Simulation summary

[r2SCAN+U fit to orders, mean field] La2ZnNiO5 [Ima2, no. 46], transition: Néel: Néel temperature in the mean-field approximation from a fit to the energies of magnetic configurations = 414 K
[r2SCAN fit to orders] MoF3 [R-3c, no. 167], transition: Néel: Néel temperature in the mean-field approximation from a fit to the energies of magnetic configurations = 186 K, paramagnetic Curie temperature θp by total-energy mapping of magnetic orders = -185 K, magnon bandwidth from energy mapping = 32 meV, magnon velocity from energy mapping = 11.7 km s⁻¹
[r2SCAN+U+rVV10 fit to orders] Mn4NBr5 [I41/a, no. 88], transition: Néel: Néel temperature in the mean-field approximation from a fit to the energies of magnetic configurations = 296 K, paramagnetic Curie temperature θp by total-energy mapping of magnetic orders = -733 K, magnon bandwidth from energy mapping = 37 meV
[r2SCAN fit to orders, mean field] BaFe2Se4 [I4/m, no. 87], transition: Néel: Néel temperature in the mean-field approximation from a fit to the energies of magnetic configurations = 2409 K
[r2SCAN+U+rVV10 fit to orders] CoTcCl6 [R3, no. 146], transition: Néel: Néel temperature in the mean-field approximation from a fit to the energies of magnetic configurations = 53 K, paramagnetic Curie temperature θp by total-energy mapping of magnetic orders = -97 K
[r2SCAN+U fit to orders] FeSbO4 [I41md, no. 109], transition: Néel: Néel temperature in the mean-field approximation from a fit to the energies of magnetic configurations = 337 K, paramagnetic Curie temperature θp by total-energy mapping of magnetic orders = -495 K, magnon bandwidth from energy mapping = 37 meV, magnon velocity from energy mapping = 10.7 km s⁻¹
[r2SCAN+U fit to orders, mean field] AcMoO3 [Pnma, no. 62], transition: Néel: Néel temperature in the mean-field approximation from a fit to the energies of magnetic configurations = 476 K
[r2SCAN+U+rVV10 fit to orders, mean field] PdV2Br6 [P-31m, no. 162], transition: Néel: Néel temperature in the mean-field approximation from a fit to the energies of magnetic configurations = 260 K
[r2SCAN+U fit to orders, mean field] Fe2TeF4 [I4/mmm], transition: Néel: Néel temperature in the mean-field approximation from a fit to the energies of magnetic configurations = 935 K
[r2SCAN+U fit to orders, mean field] CoFeF6 [P2/m, no. 10], transition: Néel: Néel temperature in the mean-field approximation from a fit to the energies of magnetic configurations = 798 K
[r2SCAN fit to orders, mean field] BaMnZnP2 [P42/mmc, no. 131], transition: Néel: Néel temperature in the mean-field approximation from a fit to the energies of magnetic configurations = 1068 K
[r2SCAN+U+rVV10 fit to orders, mean field] VCl2 [P-31c, no. 163], transition: Néel: Néel temperature in the mean-field approximation from a fit to the energies of magnetic configurations = 385 K
[r2SCAN+rVV10 fit to orders, mean field] CsCrBr3 [Cmcm, no. 63]: Néel temperature in the mean-field approximation from a fit to the energies of magnetic configurations = 250 K
[r2SCAN+U fit to orders] CrClF2 [I41/amd, no. 141], transition: Néel: Néel temperature in the mean-field approximation from a fit to the energies of magnetic configurations = 116 K, paramagnetic Curie temperature θp by total-energy mapping of magnetic orders = -46 K, magnon bandwidth from energy mapping = 26 meV, magnon velocity from energy mapping = 5.8 km s⁻¹
[r2SCAN fit to orders, mean field] CsFeGeO4 [I-4, no. 82], transition: Néel: Néel temperature in the mean-field approximation from a fit to the energies of magnetic configurations = 72 K
[r2SCAN+U fit to orders, mean field] LaCrO3 [R-3c], transition: Néel: Néel temperature in the mean-field approximation from a fit to the energies of magnetic configurations = 262 K
[r2SCAN+U+rVV10 fit to orders, mean field] Cs2MnCl5 [P4/mmm, no. 123], transition: Néel: Néel temperature in the mean-field approximation from a fit to the energies of magnetic configurations = 181 K
[r2SCAN fit to orders, mean field] LiCuMnS2 [Fdd2], transition: Néel: Néel temperature in the mean-field approximation from a fit to the energies of magnetic configurations = 503 K
[r2SCAN+rVV10 fit to orders, mean field] Co2PtS3 [P-4m2, no. 115]: Néel temperature in the mean-field approximation from a fit to the energies of magnetic configurations = 584 K
[r2SCAN+rVV10 fit to orders, mean field] LiMn4AsTe3 [P2221, no. 17], transition: Néel: Néel temperature in the mean-field approximation from a fit to the energies of magnetic configurations = 1251 K
[r2SCAN fit to orders] NiFeSe4 [P21/c, no. 14], transition: Néel: Néel temperature in the mean-field approximation from a fit to the energies of magnetic configurations = 630 K, paramagnetic Curie temperature θp by total-energy mapping of magnetic orders = -6 K, magnon bandwidth from energy mapping = 216 meV, magnon velocity from energy mapping = 81.5 km s⁻¹
[r2SCAN+U fit to orders, mean field] CsTiF4 [Pmna, no. 53], transition: Néel: Néel temperature in the mean-field approximation from a fit to the energies of magnetic configurations = 71 K
[r2SCAN+rVV10 fit to orders, mean field] VPSe3 [R-3, no. 148], transition: Néel: Néel temperature in the mean-field approximation from a fit to the energies of magnetic configurations = 753 K
[r2SCAN+U+rVV10 fit to orders] Co2CrBr6 [Pnnm, no. 58], transition: Néel: Néel temperature in the mean-field approximation from a fit to the energies of magnetic configurations = 149 K, paramagnetic Curie temperature θp by total-energy mapping of magnetic orders = -165 K, magnon bandwidth from energy mapping = 26 meV, magnon velocity from energy mapping = 11.7 km s⁻¹
[r2SCAN+U fit to orders] CoICl [Cc, no. 9], transition: Néel: Néel temperature in the mean-field approximation from a fit to the energies of magnetic configurations = 101 K, paramagnetic Curie temperature θp by total-energy mapping of magnetic orders = -100 K, magnon bandwidth from energy mapping = 18 meV, magnon velocity from energy mapping = 7.1 km s⁻¹
[r2SCAN fit to orders, mean field] SrCaTc2O6 [Pmc21, no. 26], transition: Néel: Néel temperature in the mean-field approximation from a fit to the energies of magnetic configurations = 1104 K
[r2SCAN+U fit to orders, mean field] CrF3 [R-3c, no. 167], transition: Néel: Néel temperature in the mean-field approximation from a fit to the energies of magnetic configurations = 31 K
[r2SCAN+U fit to orders, mean field] Ni2(AsO4)F [I41/amd, no. 141], transition: Néel: Néel temperature in the mean-field approximation from a fit to the energies of magnetic configurations = 32 K
[r2SCAN+U fit to orders] LiV4OF7 [P4mm, no. 99], transition: Néel: Néel temperature in the mean-field approximation from a fit to the energies of magnetic configurations = 550 K, paramagnetic Curie temperature θp by total-energy mapping of magnetic orders = -690 K, magnon bandwidth from energy mapping = 99 meV, magnon velocity from energy mapping = 27.2 km s⁻¹
[r2SCAN fit to orders] FeGe2S5 [C2221, no. 20], transition: Néel: Néel temperature in the mean-field approximation from a fit to the energies of magnetic configurations = 725 K, paramagnetic Curie temperature θp by total-energy mapping of magnetic orders = -827 K, magnon bandwidth from energy mapping = 99 meV, magnon velocity from energy mapping = 36.3 km s⁻¹
[r2SCAN+rVV10 fit to orders, mean field] LiMnAs [P4/nmm, no. 129], transition: Néel: Néel temperature in the mean-field approximation from a fit to the energies of magnetic configurations = 1648 K
[r2SCAN+U fit to orders, mean field] Cr2O5 [C2/m], transition: Néel: Néel temperature in the mean-field approximation from a fit to the energies of magnetic configurations = 453 K